We ran MACE-MPA-0 (machine-learned potential) on a neutral Nb-on-V antisite in Ta4Nb3V (P4/mmm) (32-atom cell, from the pure elements) and found that its ΔEf is 0.0 eV.
When the neutral H interstitial (H_i) in body-centered tetragonal NbO2 (I4_1/a) (oxygen-rich, 48 atoms/cell) is calculated with BLYP (remark: doubtful: it includes the strain energy of another functional's geometry), the ΔEf is 1.2 eV.
When a neutral Ir vacancy in RuIr3O8 (R-3) (24-atom cell, from the pure elements) is calculated with vdW-DF2 (remark: doubtful: it includes the strain energy of another functional's geometry), the ΔEf is 3.3 eV.
When a neutral vacancy on the Pt sublattice (V_Pt) in Pt2YGe (P6_3/mmc) (vs. pure elements, 32 atoms/cell) is calculated with PET-OMAD-S (machine-learned potential), the ΔEf is 1.5 eV.
We ran mBEEF on the neutral C interstitial (C_i) in IrMg6 (Cmcm) (iridium-rich, 42 atoms/cell) (remark: doubtful: it includes the strain energy of another functional's geometry) and found that its ΔEf is 1.2 eV.
When a neutral vacancy on the Ge sublattice (V_Ge) (site 4 of 5) in ordered Ge0.3125Si0.6875 (Cm) (germanium-rich, 32 atoms/cell) is calculated with WC (remark: doubtful: it includes the strain energy of another functional's geometry), the ΔEf is 2.7 eV.
When a neutral Rh-on-Sn antisite (Rh_Sn) (7-fold site) in Sn7Rh3 (Im-3m) (rhodium-rich, 40 atoms/cell) is calculated with r2SCAN (remark: doubtful), the ΔEf is -0.5 eV.
When a neutral vacancy on the Ti sublattice (V_Ti) (site 2 of 4) in Nb3Ti4 (P2_1/m) (niobium-rich, 28 atoms/cell) is calculated with r2SCAN, the ΔEf is 1.7 eV.
When a neutral vacancy on the Zn sublattice (V_Zn) (site 1 of 3) in ordered CaZn2In0.5Ga1.5 (P-4m2) (vs. pure elements, 30 atoms/cell) is calculated with LDA (remark: doubtful: it includes the strain energy of another functional's geometry), the ΔEf is 1.4 eV.
We ran r2SCAN on a neutral vacancy on the Ta sublattice (V_Ta) (site 2 of 2) in ordered Ta0.5Nb0.5As0.5P0.5 (Cc) (vs. pure elements, 32 atoms/cell) and found that its ΔEf is 3.8 eV.
We ran r2SCAN on a neutral vacancy on the Ca sublattice (V_Ca) in Zn4MgCa2Ge3 (P-4m2) (vs. pure elements, 30 atoms/cell) and found that its ΔEf is 2.8 eV.
We ran BEEF-vdW on a neutral Zr vacancy (13-fold site) in Zr4AgZn (P4/mmm) (24-atom cell, from the pure elements) (remark: doubtful: it includes the strain energy of another functional's geometry) and found that its ΔEf is 2.2 eV.
When a neutral vacancy on the Cu sublattice (V_Cu) in Al2CuNiPt2 (R3m) (vs. pure elements, 24 atoms/cell) is calculated with HSE06 (remark: doubtful: it includes the strain energy of another functional's geometry), the ΔEf is 0.9 eV.
We ran r2SCAN on a neutral Te-on-S antisite in Pb4SSe2Te (P-1) (32-atom cell, from the pure elements) and found that its ΔEf is 0.4 eV.
When a neutral vacancy on the Bi sublattice (V_Bi) in BiSb2Te4 (R-3m) (vs. pure elements, 28 atoms/cell) is calculated with rev-vdW-DF2 (remark: doubtful: it includes the strain energy of another functional's geometry), the ΔEf is -0.4 eV.
When a neutral vacancy on the B sublattice (V_B) in IrCa2B (R3m) (vs. pure elements, 28 atoms/cell) is calculated with r2SCAN, the ΔEf is 1.3 eV.
We ran BEEF-vdW on a neutral vacancy on the Ga sublattice (V_Ga) in GaFeRuMn (R3m) (vs. pure elements, 32 atoms/cell) (remark: doubtful: it includes the strain energy of another functional's geometry) and found that its ΔEf is 2.8 eV.
When a neutral Rb-on-Ag antisite in Rb2AgCrCl6 (Fm-3m) (40-atom cell, from the pure elements) is calculated with r²SCAN+rVV10, the ΔEf is -2.1 eV.
When a neutral vacancy on the Ga sublattice (V_Ga) (site 1 of 4) in ordered GaTe0.25Se0.75 (P2_1/m) (vs. pure elements, 32 atoms/cell) is calculated with HSE06+D3(BJ) (remark: doubtful: it includes the strain energy of another functional's geometry), the ΔEf is 2.9 eV.
We ran r²SCAN+SOC on a neutral vacancy on the Cu sublattice (V_Cu) in CuIrMg2O6 (R3) (vs. pure elements, 40 atoms/cell) (remark: doubtful: it includes the strain energy of another functional's geometry) and found that its ΔEf is 3.2 eV.
We ran r2SCAN on a neutral vacancy on the Ge sublattice (V_Ge) (site 1 of 3) in Ge5Se6 (C2/m) (germanium-rich, 33 atoms/cell) (remark: doubtful: it includes the strain energy of another functional's geometry) and found that its ΔEf is 0.5 eV.
When neutral interstitial Pt (Pt_i) in PtScGe (Pnma) (vs. pure elements, 24 atoms/cell) is calculated with optB88-vdW (remark: doubtful: it includes the strain energy of another functional's geometry), the ΔEf is 1.7 eV.
When a neutral Au-on-Pd antisite (Au_Pd) in In4AuPd (P4/mmm) (vs. pure elements, 24 atoms/cell) is calculated with PBEsol, the ΔEf is 0.5 eV.
We ran HSE06 on a neutral vacancy on the Ir sublattice (V_Ir) (8-fold site) in Al4NiIr2Ru (P4mm) (vs. pure elements, 32 atoms/cell) (remark: doubtful: it includes the strain energy of another functional's geometry) and found that its ΔEf is 2.6 eV.
We ran r2SCAN on a neutral vacancy on the Nb sublattice (V_Nb) (site 2 of 2) in Nb5ZrN6 (R32) (vs. pure elements, 48 atoms/cell) and found that its ΔEf is 1.8 eV.
We ran vdW-DF2 on a neutral Pd vacancy (5-fold site) in Ba2Pd3Ga4Sn (C222) (30-atom cell, from the pure elements) (remark: doubtful: it includes the strain energy of another functional's geometry) and found that its ΔEf is 1.3 eV.
We ran PET-MAD-S 1.6 (machine-learned potential) on a neutral H interstitial in Ca6YSe8 (Fm-3m) (30-atom cell, from the pure elements) and found that its ΔEf is -0.4 eV.
When a neutral vacancy on the Ru sublattice (V_Ru) in GaRuZrSc (P4mm) (vs. pure elements, 32 atoms/cell) is calculated with HSE06 (remark: doubtful: it includes the strain energy of another functional's geometry), the ΔEf is 2.2 eV.
We ran r2SCAN on a neutral Hf-on-Co antisite (Hf_Co) in CoRh2Hf (P4/mmm) (vs. pure elements, 32 atoms/cell) and found that its ΔEf is -1.0 eV.
When a neutral In-on-Ga antisite (site 3 of 3) in In3Ga3Al2N8 (Pm) (32-atom cell, from the pure elements) is calculated with r²SCAN+D3(BJ)-ATM (remark: doubtful: it includes the strain energy of another functional's geometry), the ΔEf is 1.1 eV.
We ran PBEsol on a neutral Zn-on-Mg antisite (Zn_Mg) in ordered SrMg0.5Zn0.5Bi2 (C2) (vs. pure elements, 32 atoms/cell) and found that its ΔEf is 0.8 eV.
We ran PBEsol on a neutral vacancy on the Bi sublattice (V_Bi) in BiCa2I (R-3m) (vs. pure elements, 28 atoms/cell) (remark: doubtful) and found that its ΔEf is 3.0 eV.